Computed values

Within HSE06, the V_Ga-V_O complex in indium gallium zinc oxide (InGaZnO4) [P2/m, #10] (with its cations ordered, on the O site with 2 Ga + 2 Zn neighbours at a mean 1.99 Å, net spin 1 μB at charge 0 and 0 μB at charge -1) (remark: the carrier changes its orbital on the way; such barriers missed their lab check, and real ones can be far lower) is found to have an E_b,n (classical, CC diagram, q = 0 before capture) of 0.09 eV, a Marcus electron-capture barrier, q = 0 of 0.20 eV and a ΔE_b for h⁺ capture (Marcus), initial charge state -1 of 0.00 eV. Interstitial H in Si2N2O [Cmc21] (net spin 1 μB at charge 0 and 0 μB at charge -1) was studied in r2SCAN (remark: one charge is never the lowest (negative U); one vibration describes it poorly; such barriers missed their lab check, and real ones can be far lower), where its E_b,n (classical, CC diagram, q = 0 before capture) equals 0.28 eV, its Marcus electron-capture barrier, q = 0 equals 0.07 eV and its ΔE_b for h⁺ capture (Marcus), initial charge state -1 equals 0.02 eV. The point defect Cu_Hf in monoclinic hafnium(IV) oxide [P21/c, #14] (net spin 1 μB at charge 0 and 2 μB at charge -1, in a metastable form at charge -1) was studied in HISS (remark: the same atoms are lower as another defect; the host also self-traps holes; such barriers missed their lab check, and real ones can be far lower), where its classical barrier to hole trapping by the defect in charge state -1, from configuration-coordinate curves equals 0.02 eV and its ΔE_b for h⁺ capture (Marcus), initial charge state -1 equals 0.01 eV. The point defect C_O in β-gallium sesquioxide (on the O site with 3 Ga neighbours at a mean 1.87 Å, net spin 1 μB at charge +5 and 0 μB at charge +4) was studied in r2SCAN (remark: it has rearranged away from the named sites; the same atoms are lower as another defect; an unsure charge correction; one vibration describes it poorly; one charge would lose its carrier to a band; the host also self-traps holes; such barriers missed their lab check, and real ones can be far lower), where its classical barrier to hole trapping by the defect in charge state +4, from configuration-coordinate curves equals 0.64 eV. Within r2SCAN, the point defect Zr_Al in wurtzite aluminium nitride [P63mc, #186] (net spin 0 μB at charge +1 and 1 μB at charge 0) (remark: from an extrapolated curve; such barriers missed their lab check, and real ones can be far lower) is found to have an E_b,n (classical, CC diagram, q = +1 before capture) of 0.00 eV. Within HISS, the point defect Rh_Si in beta-trisilicon tetranitride (net spin 3 μB at charge -2 and 2 μB at charge -3, in a metastable form at charge -3) (remark: one charge is never the lowest (negative U); such barriers missed their lab check, and real ones can be far lower) is found to have an E_b,n (classical, CC diagram, q = -2 before capture) of 0.05 eV and a Marcus electron-capture barrier, q = -2 of 0.03 eV. The point defect Sb_Al in corundum (aluminum(III) oxide) (net spin 1 μB at charge -3 and 0 μB at charge -4, in a metastable form at charge -4) was studied in DD-r2SCAN (remark: one charge is never the lowest (negative U); an unsure charge correction; such barriers missed their lab check, and real ones can be far lower), where its E_b,n (classical, CC diagram, q = -3 before capture) equals 0.05 eV and its Marcus electron-capture barrier, q = -3 equals 0.05 eV. The Sn_Si-Si_i complex in diamond cubic elemental silicon (net spin 0 μB at charge +2 and 1 μB at charge +1) was studied in HISS (remark: one charge is never the lowest (negative U); the carrier changes its orbital on the way; from an extrapolated curve; such barriers missed their lab check, and real ones can be far lower), where its classical barrier to hole trapping by the defect in charge state +1, from configuration-coordinate curves equals 0.24 eV. Te on O's site in monoclinic ZrO2 [P21/c] (on the O site with 3 Zr neighbours at a mean 2.09 Å, net spin 0 μB at charge 0 and 1 μB at charge -1) was studied in r2SCAN (remark: from an extrapolated curve; such barriers missed their lab check, and real ones can be far lower), where its E_b,n (classical, CC diagram, q = 0 before capture) equals 0.10 eV and its Marcus electron-capture barrier, q = 0 equals 0.11 eV. Within HSE06, the point defect Te_O in α-quartz silicon(IV) oxide (net spin 1 μB at charge +3 and 2 μB at charge +2) (remark: it has rearranged away from the named sites; an unsure charge correction; the carrier changes its orbital on the way; such barriers missed their lab check, and real ones can be far lower) is found to have a classical barrier to hole trapping by the defect in charge state +2, from configuration-coordinate curves of 0.29 eV and a ΔE_b for h⁺ capture (Marcus), initial charge state +2 of 0.25 eV. The point defect Au_Ga in wurtzite gallium mononitride (net spin 2 μB at charge 0 and 1 μB at charge -1) was studied in DD-r2SCAN (remark: from an extrapolated curve; such barriers missed their lab check, and real ones can be far lower), where its E_b,n (classical, CC diagram, q = 0 before capture) equals 1.30 eV and its classical barrier to hole trapping by the defect in charge state -1, from configuration-coordinate curves equals 1.28 eV. The point defect Pt_Hf in hafnium zirconate (HfZrO4) [Pc, #7] (net spin 0 μB at charge 0 and 1 μB at charge -1) was studied in r2SCAN (remark: from an extrapolated curve; such barriers missed their lab check, and real ones can be far lower), where its E_b,n (classical, CC diagram, q = 0 before capture) equals 0.10 eV. Within HISS, the point defect Ag_Si in 4H-carborundum [P63mc, #186] (on the hexagonal site of Si, net spin 2 μB at charge -1 and 1 μB at charge -2) (remark: the spin is unsure; from an extrapolated curve; such barriers missed their lab check, and real ones can be far lower) is found to have an E_b,n (classical, CC diagram, q = -1 before capture) of 0.86 eV. The point defect Ag_Ti in rutile titanium(IV) oxide (net spin 0 μB at charge -1 and 1 μB at charge -2, in a metastable form at charge -2) was studied in r2SCAN (remark: the spin is unsure; a lower electronic state was found; depends on the cell's size; the host also self-traps holes; such barriers missed their lab check, and real ones can be far lower), where its classical barrier to hole trapping by the defect in charge state -2, from configuration-coordinate curves equals 0.00 eV and its ΔE_b for h⁺ capture (Marcus), initial charge state -2 equals 0.01 eV.